First-principles data

Compound  Space group  lab value  Theory  Result
PdS  P42/mmc, tetragonal  PdS (P42/m): formation enthalpy = -75 kJ/mol  r2SCAN  formation energy -0.46 eV per atom
Sc2GeO5  C2/c, monoclinic  -  r2SCAN  density 4.04 g/cm³; energy above competing phases 44 meV/atom; cohesive energy 6.34 eV/atom